LDA+SOC gives ordered Sn0.5Ge0.5 (F-43m, cubic) a mean density of states in a window of roughly ±0.4 eV centred on EF of 0.070 states/eV per atom.

DFT-LDA gives YB2C2 (P4/mbm) a mean density of states in a window of roughly ±0.4 eV centred on EF of 0.167 states/eV per atom.

DFT (r2SCAN) gives a neutral Zr-on-Hf antisite in HfZrC2 (P4/mmm) (32-atom cell) a mean density of states in a window of roughly ±0.4 eV centred on EF of 0.128 states/eV per atom.

r2SCAN+D3(BJ) gives AgSe (F-43m, cubic) a mean density of states in a window of roughly ±0.4 eV centred on EF of 0.796 states/eV per atom.

DFT (PBEsol) predicts that chlorine replacing oxygen (Cl_O) (next to 2 W) in WReO6 (P4/mmm, tetragonal) (8.33% Cl doping) has a mean density of states in a window of roughly ±0.4 eV centred on EF of 0.237 states/eV per atom.

DFT (r2SCAN) predicts that zinc replacing indium (Zn_In) in ordered In0.5Ga0.5Te (R-3m, rhombohedral) (1 in every 7 substituted) has a mean density of states in a window of roughly ±0.4 eV centred on EF of 0.312 states/eV per atom.

DFT (r2SCAN) gives Nb3BC (Pmc21) a mean density of states in a window of roughly ±0.4 eV centred on EF of 0.324 states/eV per atom and a mixing energy relative to Nb3B2 and Nb3C2 in the P4/mbm structure of -5.452 meV atom⁻¹.

DFT (PBEsol) gives a neutral bismuth antisite on the gallium site (Bi_Ga) (site 2 of 2) in InGa2Bi3 (P3m1, trigonal) (24-atom supercell) a mean density of states in a window of roughly ±0.4 eV centred on EF of 0.218 states/eV per atom.

vdW-DF-cx gives phosphorus replacing tellurium (P_Te) (next to 3 Ge and 3 Sb) in Ge2SbGaTe5 (P3m1, trigonal) (20% P doping) a mean density of states in a window of roughly ±0.4 eV centred on EF of 0.381 states/eV per atom.

DFT (PBEsol) predicts that antimony replacing silicon (Sb_Si) (site 4 of 4) in MoSi4C5 (P3m1, trigonal) (1 in every 16 substituted) has a mean density of states in a window of roughly ±0.4 eV centred on EF of 0.232 states/eV per atom.

DFT (PBEsol) gives a (10-10) slab of hexagonal close-packed Zn (thickness t = 11.5 Å) a mean density of states in a window of roughly ±0.4 eV centred on EF of 0.252 states/eV per atom.

DFT (r2SCAN) predicts that In2SnPb (I-42d, tetragonal) has a mean density of states in a window of roughly ±0.4 eV centred on EF of 0.504 states/eV per atom.

DFT (r2SCAN) gives lithium replacing gallium (Li_Ga) in A15 Mo3Ga (1 in every 8 substituted) (remark: doubtful: the average over energy may be far from the value at the Fermi level itself, and can even change the other way) a mean density of states in a window of roughly ±0.4 eV centred on EF of 0.407 states/eV per atom.

DFT-LDA predicts that α-WC (at a (0001) biaxial strain of -3%) has a mean density of states in a window of roughly ±0.4 eV centred on EF of 0.142 states/eV per atom.

DFT (r2SCAN) gives WAl5 (P6322, hexagonal) a mean density of states in a window of roughly ±0.4 eV centred on EF of 0.174 states/eV per atom.

DFT (PBEsol) gives indium replacing tin (In_Sn) in CdSnAs2 (R-3m, rhombohedral) (1 in every 7 substituted) a mean density of states in a window of roughly ±0.4 eV centred on EF of 0.514 states/eV per atom.

DFT (PBE) predicts that Hf2ZrNbTi4Si8 (Pmm2, orthorhombic) has a mean density of states in a window of roughly ±0.4 eV centred on EF of 0.573 states/eV per atom.

DFT-LDA gives cadmium replacing indium (Cd_In) (11-fold site) in Ag3In4 (Amm2, orthorhombic) (25% Cd doping) (remark: doubtful) a mean density of states in a window of roughly ±0.4 eV centred on EF of 0.270 states/eV per atom.

optB86b-vdW predicts that a neutral vacancy on the gallium sublattice (V_Ga) (site 2 of 2) in Ag3Li3Ga2 (P-6m2, hexagonal) (24-atom supercell) has a mean density of states in a window of roughly ±0.4 eV centred on EF of 0.336 states/eV per atom.

revTPSS predicts that bcc W has a mean density of states in a window of roughly ±0.4 eV centred on EF of 0.454 states/eV per atom.

DFT (PBEsol) gives Zr3CN2 (I4/mmm, tetragonal) a mean density of states in a window of roughly ±0.4 eV centred on EF of 0.256 states/eV per atom.

r2SCAN+D3(BJ)-ATM gives titanium replacing niobium (Ti_Nb) in AlB2-type NbB2 (1 in every 8 substituted) a mean density of states in a window of roughly ±0.4 eV centred on EF of 0.305 states/eV per atom.

LAK predicts that selenium replacing antimony (Se_Sb) in ordered GaSb0.75P0.25 (P-43m, cubic) (8.33% Se doping) has a mean density of states in a window of roughly ±0.4 eV centred on EF of 0.171 states/eV per atom.

DFT-LDA gives AgCuAl (P3m1, trigonal) a mean density of states in a window of roughly ±0.4 eV centred on EF of 0.313 states/eV per atom.